{"compound": "Ba₂Ag(PO₄)₂", "space_group": "P2₁/c", "method": "HSE06 hybrid DFT", "theoretical band gap E_g [eV]": 1.9}
{"compound": "Lu₂MoO₅", "space_group": "C2/m", "method": "r2SCAN meta-GGA", "theoretical band gap E_g [eV]": 0.4}
{"compound": "YNiHfN₃", "space_group": "C2/m", "method": "r2SCAN meta-GGA", "mean atomic volume [Å³ per atom]": 11}
{"compound": "LuYMgSnO₆", "space_group": "Pc", "method": "an optimally tuned hybrid (PBE-based, with a spin-orbit correction)", "theoretical E_g,dir − E_g,fund (OT hybrid functional) [eV]": 0.00}
{"compound": "SrPtAs₂O₅", "space_group": "Cm", "method": "r2SCAN meta-GGA", "formation energy per atom [eV/atom]": -1.7}
{"compound": "TlAsO₃", "space_group": "R3̄", "method": "r2SCAN meta-GGA", "compression modulus [GPa]": 31}
{"compound": "CaFeO₂", "space_group": "P2₁/m", "method": "r2SCAN+U", "rigidity modulus [GPa]": 69, "elastic modulus [GPa]": 175}
{"compound": "WOI2", "space_group": "Pmmn", "method": "r2SCAN+rVV10", "mean atomic volume [Å³ per atom]": 28}
{"compound": "Hf₅Mo₂Co₈Al₅", "space_group": "I4/mmm", "method": "r2SCAN meta-GGA", "remark": "the magnetic order is undecided", "magnetization M [μB/atom]": 0.0}
{"compound": "LiAgZr₂N₂S₂", "space_group": "Pm", "system": "(001)-oriented surface", "method": "r2SCAN meta-GGA", "E_surf [J m-2]": 0.4}
{"compound": "VPdAu", "space_group": "C2/c", "method": "r2SCAN meta-GGA", "density [g cm⁻³]": 12.71, "energy above the lowest-energy combination of other phases [meV/atom]": -7, "cohesive energy [eV/atom]": 4.32, "N(E_F) [per eV per atom]": 0.33}
{"compound": "PtTiSF6", "space_group": "P-1", "method": "r2SCAN+U+rVV10", "mean atomic volume [Å³ per atom]": 14}
{"compound": "V₁₂Fe₅B₂", "space_group": "Amm2", "method": "r2SCAN meta-GGA", "density [g cm⁻³]": 6.65, "energy above the lowest-energy combination of other phases [meV/atom]": 17, "cohesive energy [eV/atom]": 5.09, "N(E_F) [per eV per atom]": 0.53}
{"compound": "LaInS₂", "space_group": "I4₁/amd", "method": "HSE06 hybrid DFT", "theoretical lowest direct bandgap [eV]": 0.90}
{"compound": "Cr6Ru", "space_group": "P21/m", "method": "r2SCAN meta-GGA", "density [g cm⁻³]": 7.40, "energy above the lowest-energy combination of other phases [meV/atom]": 22, "cohesive energy [eV/atom]": 3.87, "N(E_F) [per eV per atom]": 0.18}
{"compound": "Ba2LaTi3H3O6", "space_group": "P63/mmc", "method": "r2SCAN meta-GGA", "mean atomic volume [Å³ per atom]": 13}
{"compound": "LaZr2TiN5", "space_group": "Pnma", "method": "r2SCAN meta-GGA", "theoretical band gap E_g [eV]": 0.9}
{"compound": "YMn₃O₅", "space_group": "P3m1", "method": "r2SCAN meta-GGA", "density [g cm⁻³]": 4.81, "energy above the lowest-energy combination of other phases [meV/atom]": 27, "cohesive energy [eV/atom]": 5.62}
{"compound": "BaHfAl", "space_group": "P4/nmm", "method": "r2SCAN meta-GGA", "formation energy per atom [eV/atom]": 0.0}
{"compound": "Mo₂OF₄", "space_group": "Cc", "system": "(100)-oriented surface", "method": "r2SCAN+U", "E_surf [J m-2]": 0.9}
{"compound": "FePd₂Se₂", "space_group": "Ibam", "method": "r2SCAN meta-GGA", "mean atomic volume [Å³ per atom]": 17}
{"compound": "SrV₄O₉", "space_group": "P4/n", "method": "HSE06 hybrid DFT", "average altermagnetic splitting ⟨ΔE⟩ from HSE06 [eV]": 0.030}
{"compound": "SrScAlTiO₆", "space_group": "P2₁", "method": "DD-r2SCANH with spin-orbit coupling", "theoretical band gap E_g [eV]": 5.6}
{"compound": "Be₃BO₄", "space_group": "P4̄2m", "method": "HSE06 hybrid DFT", "E (HSE06) [GPa]": 205, "shear modulus (HSE06) [GPa]": 79, "Heyd–Scuseria–Ernzerhof (HSE06) bulk modulus B [GPa]": 165, "specific modulus [GPa cm³/g]": 77.2}